Computed values

When Au3In2Sn (space group C2/m) is calculated with PET-OMat-S (machine-learned potential), the K_0 is 46 GPa.
We ran PET-OMAD-S (machine-learned potential) on MoTiCN (space group #156) and found that its K_0 is 283 GPa.
We ran PET-OMat-S (machine-learned potential) on Cr₂Na₆O₈BrCl (space group #99) and found that its K_0 is 31 GPa.
When PtSe₂ (space group #164) (in the unit cell of PtS₂) is calculated with vdW-DF-cx, the K_0 is 173 GPa.
When CdPb₂I₆ (space group #156) is calculated with rev-vdW-DF2, the K_0 is 15 GPa.
When CsH (space group #221) is calculated with PBE+D3(BJ), the K_0 is 14 GPa. As measured, it has a bulk modulus of 14.2 GPa (8-coordinate, high-pressure phase).
When BiSbS₃ (space group #160) is calculated with PBE+D3(BJ), the K_0 is 38 GPa.
When InSc₂BiN₄ (space group #123) is calculated with DFT-PBE, the K_0 is 155 GPa.
We ran DFT-r2SCAN on WLiCsO₄ (space group #216) and found that its K_0 is 37 GPa.
We ran MACE-MPA-0 (machine-learned potential) on CoPtGeSi (space group #26) and found that its K_0 is 175 GPa.
When NiPdSi₄ (space group #166) is calculated with DFT-PBE, the K_0 is 133 GPa.
When stishovite (SiO₂) is calculated with rigid-ion Morse (force field), the K_0 is 297 GPa. As measured, SiO2 (P42/mnm) has a bulk modulus of 316 GPa (stishovite (rutile structure), 298 K, adiabatic).
We ran DFT-PBE on Pb2CdSe3 (space group P-3m1) and found that its K_0 is 51 GPa.
We ran DFT (LDA) on WReO6 (space group Pmma) and found that its K_0 is 103 GPa.
When TaAlPb₂O₆ (space group #123) is calculated with DFT-r2SCAN, the K_0 is 199 GPa.
We ran GFN1-xTB (tight binding) on W₃TaS₇Se (space group #156) and found that its K_0 is 62 GPa.
We ran DFT-PBEsol on ordered CdS₀.₇₅Se₀.₂₅ (space group #156) and found that its K_0 is 59 GPa.
When CuCo (space group #74) is calculated with MEAM (force field), the K_0 is 180 GPa.
We ran DFT-PBE on HgSiNBi (space group #156) and found that its K_0 is 51 GPa.
When SnNb₂Ba₃O₉ (space group #123) is calculated with MACE-MPA-0 (machine-learned potential), the K_0 is 130 GPa.
When GaIn₂LuO₆ (space group #146) is calculated with PET-MAD-S 1.6 (machine-learned potential), the K_0 is 177 GPa.
We ran DFT-PBEsol on CdBaC₂O₆ (space group #166) and found that its K_0 is 73 GPa.
When W₂TeS₆O₃ (space group #65) is calculated with PET-OMat-S (machine-learned potential), the K_0 is 72 GPa.
We ran MACE-MPA-0+D3(BJ) (machine-learned potential) on AgO₄I (space group #121) and found that its K_0 is 15 GPa.